Simulation summary

SnHgAg₂S₂Se₂ in C2, no. 5 was studied in r2SCAN+D3(BJ) (remark: doubtful: the gap is so narrow that the bands may be crossed or inverted), where its theoretical bandgap equals 0.02 eV.